First-principles data

With PBEsol ΔSCF on r²SCAN+rVV10 geometries, we obtain for a surface Zr atom (bonded to 6 O, and to O of the adsorbate; 1.1 Å below the adsorbate-free surface's top heavy atom) beside intact adsorbed N2O on clean (-111) face of ZrO2 in the monoclinic phase (0.75 nm⁻² coverage) (remark: its lab check passed, but had no case like this; its calibration, in a metal, may not carry over; less sure for a transition metal in a compound) a binding energy Eb of the zirconium 3d5/2 level with respect to the vacuum level of the surface without adsorbates (calibrated to one measured line) of 186.63 eV.